Computed values

r2SCAN run on V2MoAl (P4/mmm) finished: absorptive part ε2 of the interband dielectric function averaged from 800 to 2500 nm = 39
r2SCAN run on Sr₃Zn₁₁ (Immm) finished: absorption cross section per particle volume (C_abs/V) for a small sphere immersed in water, 400 to 700 nm = 16 μm²/μm³, absorption cross section per particle volume (C_abs/V) for a small sphere immersed in water, 700 to 1350 nm = 3.6 μm²/μm³
r2SCAN run on Ir₂CuSn (Fm3̄m) finished: ΔHf = -0.03 eV per atom
r2SCAN run on Ba₂Au₄ZnGe₃ (P4̄m2) finished: imaginary part of the dielectric constant due to interband transitions at 0.5 eV = 39, imaginary part of the dielectric constant due to interband transitions at 0.75 eV = 34, imaginary part of the dielectric constant due to interband transitions at 1 eV = 32, imaginary part of the dielectric constant due to interband transitions at 1.25 eV = 21, imaginary part of the dielectric constant due to interband transitions at 1.5 eV = 18, imaginary part of the dielectric constant due to interband transitions at 2 eV = 18
r2SCAN run on K7Au5O2 (Immm) finished: average K Bader charge = 0.79 e, average Au Bader charge = -0.61 e, average O Bader charge = -1.24 e
r2SCAN run on Ac₃Nb₂N₅S₂ (I4/mmm) finished: theoretical lowest direct bandgap including spin-orbit interaction = 0.39 eV
r²SCAN+rVV10 run on Rb₃AlS₃ (C2/m) finished: energy separation between the two highest valence bands = 0.01 eV
r2SCAN run on ScCuGe (Pnma) finished: ΔHf = -0.69 eV per atom